LDA run on rock salt GaN with Mg on 4.17% of the cation sites and Si on 4.17% of the cation sites, stress-free, one quasi-random Ga44Mg2Si2N48 cell (remark: the same calculation in HSE06 missed its lab check) finished: calculated band gap (counting any defect levels) = 0.6 eV
HSE06 on r2SCAN+rVV10 geometries run on nonpolar orthorhombic Pbcn polymorph of HfO2 at an Pb cation fraction of 3.12% and a compensating O-vacancy site fraction of 1.56%, zero stress, one Hf31PbO63 special quasirandom structure (SQS) (remark: not checked against measurements) finished: calculated band gap (counting any defect levels) = 4.6 eV
HSE06 on r2SCAN+rVV10 geometries run on Sc-substituted AlN in the layered hexagonal phase, kept flat, with Sc at 41.7% cation-site occupancy, εxx = εyy = +1% referred to the wurtzite phase's (0001) plane, one SQS realization, Al28Sc20N48 (remark: this method missed its lab check) finished: calculated band gap (counting any defect levels) = 2.3 eV
HSE06 on r2SCAN+rVV10 geometries run on lutetium-doped wurtzite Ga0.75Sc0.25N (16.7% of cation sites), fully relaxed, one Ga28Sc12Lu8N48 SQS, uniform switching through the layered hexagonal (P6_3/mmc) structure finished: calculated band gap (at the transition state) = 2.5 eV
HSE06 on r2SCAN+rVV10 geometries run on Zn and Nb co-doped wurtzite GaN (25% and 12.5% of cation sites, respectively), zero stress, one Ga30Zn12Nb6N48 special quasirandom structure (SQS) (remark: this method missed its lab check) finished: calculated band gap (counting any defect levels) = 1.9 eV
HSE06 on r2SCAN+rVV10 geometries run on yttrium-doped wurtzite Al0.83Sc0.17N (4.17% of cation sites), zero stress, one Al38Sc8Y2N48 special quasirandom structure (SQS) (remark: this method missed its lab check) finished: calculated band gap (counting any defect levels) = 5.0 eV
HSE06 on r2SCAN+rVV10 geometries run on wurtzite AlN with Ca on 12.5% of the cation sites and Ti on 12.5% of the cation sites, stress-free, one quasi-random Al36Ca6Ti6N48 cell, lowest unconstrained path found for polarization reversal in 48 formula units finished: calculated band gap (at the transition state) = 2.4 eV
DD-PBE0 on r2SCAN+rVV10 geometries run on a (100) superlattice of rutile TiO2 and ZrO2, 1 and 3 cation planes in turn, stress-free, space group P2 (remark: not checked against measurements) finished: calculated band gap = 4.7 eV